First-principles data

| crystal | symmetry | system | functional | remark | result |
|---|---|---|---|---|---|
| Ba<sub>5</sub>In | #123 | +1.2% biaxial strain in the (100) plane | MACE-MPA-0 (machine-learned potential) | - | energy difference ΔE with respect to the unstrained lattice 1.142 meV atom⁻¹; mean in-plane stress σ<sub>∥</sub> (positive = tensile) 0.276 GPa |
| Al<sub>5</sub>N<sub>2</sub>Sb<sub>3</sub> | #44 | - | HSE06 hybrid DFT | - | electronic density of states near the Fermi level (within about 0.2 eV) 0.117 states/eV per atom |
| HfRe<sub>4</sub>Zr | #216 | - | mBEEF | - | electronic density of states near the Fermi level (within about 0.2 eV) 1.030 states/eV per atom |
| LaRh<sub>2</sub>Zn<sub>3</sub> | #191 | +2% uniaxial strain along [1-100] | HSE06 hybrid DFT | - | calculated VBM–CBM gap 0.00 eV |
| As<sub>3</sub>Ba<sub>4</sub>K<sub>4</sub>P | #215 | - | DFT (PBEsol) | - | birefringence (n<sub>e</sub> − n<sub>o</sub>) 0.000 |
| AuLa<sub>4</sub>Ru | #65 | - | r2SCAN meta-GGA | - | density 6.686 g/cm^3; average nearest-neighbor distance 2.846 Å; a 9.862 Å; lattice constant b 9.981 Å; unit-cell parameter c 4.308 Å; average distance from the Au site to its 6 nearest neighbors 3.071 Å |
| CdSnZnZr | #47 | - | SOGGA | - | atomic volume 19.1 Å³/atom |
| Tl2Na2TiTe4 | C222 | on the lattice of Cs2Na2TiTe4 | PET-MAD-S 1.6 (machine-learned potential) | without LO-TO splitting | ω<sub>max</sub>(Γ) 279 cm⁻¹ |
| IrNiPtTi | #47 | - | r2SCAN meta-GGA | - | heat of formation -0.75 eV per atom |
| At<sub>2</sub>Cl<sub>2</sub>Cs<sub>2</sub>Pb | #139 | - | DFT (PBEsol) | - | hole eff. mass (directional harmonic avg.) 0.599 m_0; G<sub>VRH</sub> 5.06 GPa; VRH-averaged elastic modulus E 13.60 GPa; elastic stiffness c11 38.53 GPa; elastic stiffness c12 8.39 GPa |
| Al<sub>3</sub>CuSi<sub>2</sub>Zr<sub>3</sub> | #189 | - | OFR2 | doubtful: it includes the strain energy of another functional's geometry | heat of formation -0.65 eV per atom |
| Zn6S5Te | Cm | +2% uniaxial strain along [010], other dimensions held | Stillinger-Weber (force field) | - | energy difference ΔE with respect to the unstrained lattice 4.450 meV atom⁻¹; uniaxial stress σ (positive in tension) 3.269 GPa |
| NbW<sub>3</sub> | #71 | - | SevenNet-0 (machine-learned potential) | - | minimum optical phonon frequency ω<sub>min</sub> at the Γ point (imaginary modes negative) 79.26 cm⁻¹ |
| Ta<sub>2</sub>V | #164 | on the lattice of VMo2 | LAK | - | electronic density of states near the Fermi level (within about 0.2 eV) 1.307 states/eV per atom; mean carrier speed at the Fermi energy 3.661 10⁵ m/s |
| GaLiSrZn<sub>2</sub> | #44 | - | HSE06 hybrid DFT | - | electronic density of states near the Fermi level (within about 0.2 eV) 0.458 states/eV per atom |
| Ba<sub>3</sub>Hf<sub>4</sub>O<sub>12</sub>Sr | #38 | - | DFT-LDA | - | calculated direct band gap 3.723 eV |
| BeHg<sub>2</sub>S<sub>3</sub> | #44 | - | DFT (PBEsol) | - | heat of formation -0.46 eV per atom |
| GaTaW<sub>2</sub> | #123 | on the lattice of TaV2Ga | r2SCAN meta-GGA | - | basal-plane ρλ 13.71 10⁻¹⁶ Ω m²; ρλ product along [001] 6.755 10⁻¹⁶ Ω m² |
| SrGeF6 | Fm-3m | +2.4% biaxial strain in the (111) plane | r²SCAN+SOC | - | atomic volume 18.7 Å³/atom |
| AlTa<sub>4</sub>W<sub>5</sub> | #123 | +1% biaxial strain in the (001) plane, other dimensions held | r2SCAN meta-GGA | without LO-TO splitting | ω<sub>max</sub>(Γ) 337 cm⁻¹ |
| AlCoLiV | #216 | +2.4% biaxial strain in the (001) plane | B1WC | - | atomic volume 11.7 Å³/atom |
| LuMgNO | #123 | +3% biaxial strain in the (110) plane, other dimensions held | r2SCAN meta-GGA | - | minimum optical phonon frequency ω<sub>min</sub> at the Γ point (imaginary modes negative) -66.11 cm⁻¹; average high-frequency dielectric constant 5.724; long-wavelength refractive index n<sub>∞</sub> averaged over polarisation directions 2.393 |
| Fe<sub>3</sub>In | #221 | - | r2SCAN meta-GGA | without LO-TO splitting | ω<sub>max</sub>(Γ) 267 cm⁻¹ |
| ZnGa3Y4 | Imm2 | - | r2SCAN meta-GGA | - | electronic density of states near the Fermi level (within about 0.2 eV) 0.674 states/eV per atom |
| CdGa<sub>2</sub>Hf | #12 | - | HSE06 hybrid DFT | - | atomic volume 18.1 Å³/atom |
| Au<sub>3</sub>In<sub>2</sub>Sc<sub>2</sub> | #166 | - | MACE-MPA-0 (machine-learned potential) | - | heat of formation -0.55 eV per atom |
| GeMgNa<sub>2</sub>Te<sub>4</sub> | #82 | - | PBEsol0 | - | calculated VBM–CBM gap 2.38 eV |
| Gd2MnNi2 | Immm | - | LDA+U | - | net magnetization 2.38 μB per atom |
| Pd<sub>3</sub>Rb<sub>2</sub>Se<sub>4</sub> | #69 | - | HISS | - | calculated VBM–CBM gap 2.00 eV |
| GeTe<sub>3</sub> | #123 | - | PET-OMAD-S (machine-learned potential) | - | heat of formation -0.01 eV per atom |
| O<sub>5</sub>RbSr<sub>2</sub>Ta | #71 | - | r2SCAN meta-GGA | - | atomic volume 16.1 Å³/atom |
| gamma-TiAl | P4/mmm | - | GW (G₀W₀@PBE) | - | electronic density of states near the Fermi level (within about 0.2 eV) 0.855 states/eV per atom; mean carrier speed at the Fermi energy 3.991 10⁵ m/s |